Simulation summary

PBEsol run on face-centered cubic Pt finished: ρ(300 K) = 8.3 micro-ohm cm [experiment: resistivity = 9.8 μΩ cm (293 K, conductivity)]